Computed values

At the r²SCAN on HSE06 geometries level, Bi on Sn's site in rutile SnO2 (space group P42/mnm) (charge 0, spin 1/2, about D2h symmetry, nucleus: Sn with 6 O at 2.04 to 2.07 Å, 3.76 Å from the atom with the most spin, mean of 4 alike) (remark: the isotropic part lacks core polarization) shows an isotropic component of the tin-119 hyperfine tensor of -179 MHz and a ¹¹⁹Sn dipolar hyperfine coupling T (A∥ = a$_{iso}$ + 2T) of -2.42 MHz.